Computed values

Calculations on a free-standing 2D crystal of HfPtSe3Te [Cm] (1-layer-thick film) with rVV10 yield a density of states within about 0.2 eV of the Fermi level of 0.294 states/eV per atom.